Simulation summary

diamond cubic Si in Fd-3m, Co in an interstitial position (Co_{i}), charge state +1, 2 unpaired electrons, free-carrier scattering neglected, defect concentration 1 × 10²⁰ cm⁻³, T = 300 K, RTA by r²SCAN + T-matrix and Boltzmann transport (remark: this method missed its lab check on dopants that give free carriers; leaves out scattering by the defect's spin or reorientation) → phonon frequency (below which 50% of the heat is carried) 1.7 THz, phonon mean free path (below which 50% of the heat is carried) 1200 nm
alpha-Al2O3 in R-3c, F in an interstitial position (F_{i}), +1 charge state, 1 × 10²⁰ defects per cm³, at 300 K within the relaxation time approximation, excluding scattering by free carriers by r²SCAN + T-matrix and Boltzmann transport (remark: this method missed its lab check on dopants that give free carriers; the defect's scattering is probably a little low; may not be converged in the phonon mesh) → phonon frequency (below which 50% of the heat is carried) 4.5 THz, phonon mean free path (below which 50% of the heat is carried) 43 nm
corundum-type Ga2O3, As incorporated on the O sublattice (As_{O}), charge state +5, off-site As (interstitial–vacancy-like), free-carrier scattering neglected, defect concentration 1×10²⁰ cm⁻³, 300 K, RTA by PBEsol (partly with r²SCAN force constants) + T-matrix and Boltzmann transport (remark: the same calculation in r2SCAN missed its lab check on dopants that give free carriers; the defect's scattering is probably a little low) → phonon frequency (below which 50% of the heat is carried) 2.5 THz, phonon mean free path (below which 50% of the heat is carried) 22 nm
hexagonal GaN, Si incorporated on the N sublattice (Si_{N}), 1 × 10²⁰ cm⁻³ neutral defects, each with 1 unpaired spin, at 300 K within the RTA by HSE06 (partly with r²SCAN force constants) + T-matrix and Boltzmann transport (remark: the same calculation in r2SCAN missed its lab check; leaves out scattering by the defect's spin or reorientation; the change in the bonds probably reaches beyond the atoms calculated; from a small supercell, whose images affect the defect strongly) → phonon frequency (below which 50% of the heat is carried) 2.6 THz, phonon mean free path (below which 50% of the heat is carried) 140 nm
BN in F-43m, W in an interstitial position (W_{i}), uncharged defects at 1E20/cm3, 300 K, relaxation-time approx. by HSE06 (partly with r²SCAN force constants) + T-matrix and Boltzmann transport (remark: the same calculation in r2SCAN missed its lab check; from a small supercell, whose images affect the defect strongly) → phonon frequency (below which 50% of the heat is carried) 11 THz, phonon mean free path (below which 50% of the heat is carried) 35 nm
ZnInGaO4 in R3m, Ag incorporated on the In sublattice (Ag_{In}), ordered model, charge state 0, 2 unpaired spins, defect density 1e20 cm^-3, relaxation time approximation at 300 K by r²SCAN + T-matrix and Boltzmann transport (remark: this method missed its lab check; leaves out scattering by the defect's spin or reorientation; the change in the bonds probably reaches beyond the atoms calculated; the real, disordered material conducts heat much less well) → phonon frequency (below which 50% of the heat is carried) 1.7 THz, phonon mean free path (below which 50% of the heat is carried) 170 nm
wurtzite ZnO in P6_3mc, Rh incorporated on the Zn sublattice (Rh_{Zn}), neutral defect with 3 unpaired electrons, concentration 1 × 10²⁰ cm⁻³, T = 300 K, RTA by HSE06 (partly with r²SCAN force constants) + T-matrix and Boltzmann transport (remark: the same calculation in r2SCAN missed its lab check; leaves out scattering by the defect's spin or reorientation) → phonon frequency (below which 50% of the heat is carried) 1.9 THz, phonon mean free path (below which 50% of the heat is carried) 120 nm
3C-SiC in F-43m, Na on C's site, charge +2, 1 unpaired electron, Na relaxed off the site, no free-carrier scattering, 1e20 defects/cm³, 300 K, relaxation-time approximation by r²SCAN + T-matrix and Boltzmann transport (remark: this method missed its lab check on dopants that give free carriers; the defect's scattering is probably a little low; leaves out scattering by the defect's spin or reorientation; rough, as an atom is too loosely held to be harmonic) → phonon frequency (below which 50% of the heat is carried) 3.0 THz, phonon mean free path (below which 50% of the heat is carried) 410 nm
ZnTe in F-43m, Ge on Zn's site, neutral, 1e20 defects/cm³, 300 K, relaxation-time approximation by PBEsol (partly with r²SCAN force constants) + T-matrix and Boltzmann transport (remark: the same calculation in r2SCAN missed its lab check; from a small supercell, whose images affect the defect strongly) → phonon frequency (below which 50% of the heat is carried) 1.4 THz, phonon mean free path (below which 50% of the heat is carried) 54 nm
β-Si3N4, Ga incorporated on the Si sublattice (Ga_{Si}), 1 × 10²⁰ cm⁻³ neutral defects, each with 1 unpaired spin, at 300 K within the RTA by HSE06 (partly with r²SCAN force constants) + T-matrix and Boltzmann transport (remark: the same calculation in r2SCAN missed its lab check; leaves out scattering by the defect's spin or reorientation; may not be converged in the phonon mesh; this method makes the pure crystal's conductivity far too high) → phonon frequency (below which 50% of the heat is carried) 2.7 THz, phonon mean free path (below which 50% of the heat is carried) 460 nm
bixbyite In2O3 in Ia-3, Ba on In's site, S6-symmetric In site, charge -1, no free-carrier scattering, 1e20 defects/cm³, 300 K, relaxation-time approximation by r²SCAN + T-matrix and Boltzmann transport (remark: this method missed its lab check on dopants that give free carriers; the defect's scattering is probably a little low) → phonon frequency (below which 50% of the heat is carried) 1.5 THz, phonon mean free path (below which 50% of the heat is carried) 110 nm
w-AlN, Fe in an interstitial position (Fe_{i}), 1 × 10²⁰ cm⁻³ defects in the +3 charge state, 1 unpaired electron each, at 300 K in the relaxation time approximation, excluding scattering by free carriers by HSE06 (partly with r²SCAN force constants) + T-matrix and Boltzmann transport (remark: the same calculation in r2SCAN missed its lab check on dopants that give free carriers; the defect's scattering is probably a little low; leaves out scattering by the defect's spin or reorientation) → phonon frequency (below which 50% of the heat is carried) 3.2 THz, phonon mean free path (below which 50% of the heat is carried) 580 nm